{"compound": "a-In–Ga–Zn–O with cation ratio In:Ga:Zn = 5:1:6", "system": "O atom (bonded to 4 In; 3.51 Å from the defect) at interstitial H (charge +1; as a hydroxyl; nearest metals Ga at 2.6 Å, In at 2.7 Å, In at 2.8 Å, In at 2.9 Å and Zn at 3.3 Å)", "method": "LAK on r2SCAN geometries", "remark": "such values missed their lab check; a learned potential made the glass", "¹⁷O quadrupolar coupling constant C_Q [MHz]": -2.48}
{"compound": "gas-phase dissociation P(NEt2)2(OH) → P(NEt2)(OH) + NEt2", "method": "r2SCAN-D4//ωB97X-D3(BJ)", "remark": "not checked against measurements", "0 K bond dissociation energy [eV]": 2.69}
{"compound": "anatase titanium dioxide", "system": "substitutional Co impurity at the Ti site (Co(Ti)), total magnetic moment 3 μB for q = +2 and 2 μB for q = +1, metastable configuration at q = +2", "method": "HSE06", "remark": "the same atoms are lower as another defect; the host itself traps this carrier about as well", "E(2+/+) - E_VBM [eV]": 0.60, "E_CBM - E(2+/+) [eV]": 3.08}
{"compound": "w-aluminum nitride", "system": "substitutional K impurity at the Al site (K(Al)), total spin moment of 0 μB in the +2 charge state and 1 μB in the +1 charge state", "method": "HISS", "remark": "the spin is unsure; may be a broken-symmetry spin state; such barriers missed their lab check, and real ones can be far lower", "classical barrier for hole capture at charge state +1 (configuration-coordinate diagram) [eV]": 0.01, "Marcus barrier height for hole trapping at the defect with charge +1 [eV]": 0.01}
{"compound": "near-interface Ga vacancy, Al2SiO5 on (0001) GaN", "system": "0.8 Å into the GaN from interface 1, the Ga face, (0001), of GaN against Al2SiO5, at a site bonded to 3 N + 1 O, Fermi level at the VBM of GaN, against α-Ga", "method": "r²SCAN", "remark": "one site in one model; a broken-symmetry spin state; not checked against measurements", "defect formation energy in charge state 0 [eV]": 7.34}
{"compound": "the reaction Ta(N(CH3)2)5(NH2)* + H* → Ta(N(CH3)2)4(NH2)* + HN(CH3)2* on N-terminated ε-TaN(10-11)", "method": "harmonic transition-state theory on rev-vdW-DF2", "remark": "this method missed its lab check on barriers; only an estimate, as no saddle converged", "log10 of the forward rate constant in s⁻¹ at 200 °C, per site at unit coverages": 9.3, "log10 of the forward rate constant in s⁻¹ at 300 °C, per site at unit coverages": 10.2, "log10 of the forward rate constant in s⁻¹ at 400 °C, per site at unit coverages": 10.9, "common logarithm of the rate constant of the back reaction in s⁻¹ per site, at 300 °C and unit coverages": -5.6}
{"compound": "amorphous In-Ga-Zn oxide (In:Ga:Zn = 5:1:3)", "system": "O atom (neighbours Ga at 1.88 Å (which has 4 O), Zn at 2.06 Å (4 O), Zn at 2.12 Å (5 O), In at 2.25 Å (6 O)), defect-free, quenched sample 6", "method": "r²SCAN", "remark": "not checked against measurements; a learned potential made the glass", "O 1s binding energy shift in the initial-state approximation, relative to the O mean in the pristine film [eV]": 0.28}
{"compound": "RuF5 + CH3 → RuF4 + CH3F TS (abstraction, gas phase)", "system": "quintet path", "method": "ωB97X-D3(BJ)", "r(Ru–F) for the bond being broken [angstrom]": 1.96, "Mayer bond order (MBO) of the Ru–F bond being broken": 0.54, "length of the forming C–F bond [angstrom]": 1.94, "Mayer bond order of the developing carbon–fluorine bond": 0.30}
{"compound": "amorphous InGaO_x (In/Ga = 1/2)", "system": "In atom (bonded to 6 O; 3.51 Å from the defect) at an O vacancy (charge +2; the missing O was bonded to 2 In and 1 Ga; nearest metals Ga at 2.2 Å, In at 2.5 Å, Ga at 2.5 Å, In at 2.9 Å and In at 3.5 Å)", "method": "r²SCAN", "remark": "not checked against measurements; a learned potential made the glass; without the cell's charged background, about 0.2 eV higher per unit of positive charge; with the core hole its sign may differ", "In 1s binding energy shift in the initial-state approximation, relative to the In mean in the pristine film [eV]": -0.20, "initial-state In 1s core-level binding energy shift relative to the same atom in the defect-free structure [eV]": 0.08}
{"compound": "C1 (CaF2-type) CoSi2 with Cl substituted on Co sites at the Σ11 (113)[1-10] symmetric tilt grain boundary", "system": "Γ = 1/0.94 atoms/nm²", "method": "PBEsol", "remark": "not checked against measurements; the solute relaxes over 1 Å off that site", "minimum segregation energy over all sites, relative to a substitutional site in bulk CoSi2 (negative if bound) [eV]": -0.67}
{"compound": "Cr at the Σ5 (210)[001] symmetric tilt grain boundary in bcc Mo", "system": "one solute atom per 0.89 nm²", "method": "RPBE", "remark": "only its sign in r2SCAN was checked against measurements; the fracture surfaces are metastable", "Rice-Wang change in work of separation per solute atom, solute left in its as-cleaved position (negative if embrittling) [eV]": 0.06}
{"compound": "HfCp(NMe2)3 adsorbed on fluorinated rutile SnO2(110), with 4.7 terminal F and 4.7 bridging F per nm²", "system": "coverage 0.78 per nm², reacted: its Hf on 2 F, rearranged, and in the adsorbate 5 Hf-C bonds opened and 1 C-N bond formed", "method": "r2SCAN+rVV10", "remark": "not checked against measurements; electrons probably enter the slab's conduction band, so it's sensitive to the cell and method; depends on the slab's thickness; other products may be lower", "reactive adsorption energy from the gas (negative if exothermic) [eV]": -3.05}